{"formula": "β-Si₃N₄(0001) functionalized with NH₂ at 6.0/nm² and NH at 6.0/nm²", "case": "band of the N-H stretch of weakly hydrogen-bonded NH bonded to two Si (2 modes per cell) at the reacting site before the step N-H* + SiCl4 → N-SiCl3* + HCl, 1.5 nm² cell", "xc": "GGA-PBEsol", "remark": "such values missed their lab check in r2SCAN+rVV10", "harmonic wavenumber (intensity-weighted mean) [cm-1]": 3162}
{"formula": "hydroxylated (1̄11) surface of monoclinic HfO₂ with 2.3 terminal OH/nm² and 2.3 bridging OH/nm²", "case": "band of the O-H stretch of OH bonded to Hf (one mode per cell) at the reacting site before the step OH* + MeSO3H → O3SMe* + H2O, 1.3 nm² cell", "xc": "r2SCAN+rVV10", "remark": "such values missed their lab check in r2SCAN+rVV10", "harmonic wavenumber [cm-1]": 3809, "anharmonic wavenumber (Morse estimate) [cm-1]": 3623, "harmonic wavenumber with D in place of H [cm-1]": 2772}
{"formula": "bare Ru(0001)", "case": "band of the bend of CH bonded to two C and Co (the 2nd highest in wavenumber of 6 such; one mode per cell) at the reacting site after the step CoCp(CO)2 → Co(C5H5)(CO)* + CO*, 1.0 nm² cell", "xc": "rev-vdW-DF2", "remark": "such values missed their lab check in r2SCAN+rVV10; the product may have lower forms", "harmonic wavenumber [cm-1]": 1237}
{"formula": "wurtzite GaN", "case": "substitutional aluminum impurity at the gallium site next to a beryllium interstitial, charge +2, Cs symmetry, local vibrational mode: the highest of 10 found about its light atoms", "xc": "HSE06 at r2SCAN's lattice", "remark": "further local modes may be missing", "harmonic wavenumber [cm-1]": 868}
{"formula": "diamond(111), with one H on each top C atom", "case": "band of the symmetric C-H stretch of CH3 bonded to N (6 modes per cell) at the reacting site after the step C-H* + Hf(NMe2)4 → C-Hf(NMe2)3* + HNMe2, 0.9 nm² cell", "xc": "rev-vdW-DF2", "remark": "the product may have lower forms", "harmonic wavenumber (intensity-weighted mean) [cm-1]": 2844}
{"formula": "H-terminated Si(100)-(2×1) (one H per dimer atom)", "case": "band of the rock of CH2 bonded to two C (mixed with the rock of CH3 bonded to C; one mode per cell) at the reacting site after the step Si-H* + Ru(EtCp)(dmpd) → Si-Ru(EtCp)* + Hdmpd (dmpd = 2,4-dimethylpentadienyl), 1.2 nm² cell", "xc": "rev-vdW-DF2", "remark": "the product may have lower forms", "harmonic wavenumber [cm-1]": 763}
{"formula": "amorphous SiO2 with 4.1 OH per nm²", "case": "loss peak (mostly the O-H stretch of hydrogen-bonded OH bonded to Si) in the infrared difference spectrum (after less before, reacting groups only, field normal to the surface, 20 cm-1 line width) of the step O-H* + O-HfI3* → (O)2HfI2* + HI (earlier: HfI4 binds at O-H and loses I as HI), 1.5 nm² cell", "xc": "r2SCAN+rVV10", "remark": "such values missed their lab check in r2SCAN+rVV10; one small patch, and a learned potential made the glass; the product may have lower forms", "harmonic wavenumber [cm-1]": 3540}
{"formula": "clean Ir(111) surface", "case": "band of the in-plane vibration of H bonded to three Ir (the lower in wavenumber of 2 such; one mode per cell) at the reacting site before the step NMe2* + H* → HNMe2 (earlier: HNMe2 dissociates at a bond to H), 1.0 nm² cell", "xc": "rev-vdW-DF2", "remark": "such values missed their lab check in r2SCAN+rVV10", "harmonic wavenumber [cm-1]": 527}
{"formula": "a-InGaZnO₄ terminated by OH at an areal density of 6.9 nm⁻²", "case": "band of the antisymmetric Zn-O stretch of O bonded to Hf and two Zn (one mode per cell) at the reacting site before the step O-H* + O-HfCl3* → (O)2HfCl2* + HCl (earlier: HfCl4 binds at O-H and loses Cl as HCl), 1.2 nm² cell", "xc": "r2SCAN+rVV10", "remark": "such values missed their lab check in r2SCAN+rVV10; one small patch, and a learned potential made the glass; less sure, as it couples to atoms that were held", "harmonic wavenumber [cm-1]": 449, "harmonic wavenumber with D in place of H [cm-1]": 446}
{"formula": "hydroxylated α-Al2O3(0001), with 15.3 bridging OH per nm²", "case": "band of the Si-O stretch of O bonded to two Al and Si (one mode per cell) at the reacting site after the step O-H* + SiMe2(NMe2)2 → O-SiMe2(NMe2)* + HNMe2, 1.4 nm² cell", "xc": "rev-vdW-DF2", "remark": "such values missed their lab check in r2SCAN+rVV10; the product may have lower forms", "harmonic wavenumber [cm-1]": 888}
{"formula": "zinc-blende GaAs", "case": "oxygen interstitial, charge -2, Td symmetry, local vibrational mode: the only one, 3-fold degenerate", "xc": "RPBE at r2SCAN's lattice", "harmonic wavenumber (64-site cell, one k-point) [cm-1]": 381}
{"formula": "4H-SiC", "case": "substitutional titanium impurity at the silicon site next to a carbon self-interstitial, 4H polytype, charge -1, Cs symmetry, local vibrational mode: the highest of 3, an asymmetric C-C-Si stretch", "xc": "HSE06 at r2SCAN's lattice", "harmonic wavenumber [cm-1]": 1491}
{"formula": "hafnium zirconium oxide (HfZrO₄)", "sg": "Pc", "case": "substitutional silicon impurity at the hafnium site next to a substitutional tantalum impurity at the hafnium site, polar orthorhombic phase, Hf and Zr in alternate (001) planes, charge +1, C1 symmetry, local vibrational mode: the 3rd highest of 3", "xc": "r2SCAN meta-GGA", "remark": "its lab check passed, but had no case like this; may lie within the host's longitudinal optical band", "harmonic wavenumber [cm-1]": 819, "harmonic wavenumber (³⁰Si in place of ²⁸Si at the defect's Si) [cm-1]": 809, "harmonic wavenumber (¹⁸O in place of ¹⁶O at an O 1.68 Å from the defect's Si) [cm-1]": 810}
{"formula": "Si₀.₅Ge₀.₅(100) with OH at each dimer's Si site and H at its Ge site, arranged on alternate sides of the dimer row", "case": "band of the symmetric Hf-Cl stretch of Cl bonded to Hf (one mode per cell) at the reacting site after the step O-H* + HfCl4 → O-HfCl3* + HCl, 1.2 nm² cell", "xc": "r2SCAN+rVV10", "remark": "one random arrangement of the alloy; the product may have lower forms", "harmonic wavenumber [cm-1]": 368, "harmonic wavenumber with D in place of H [cm-1]": 365}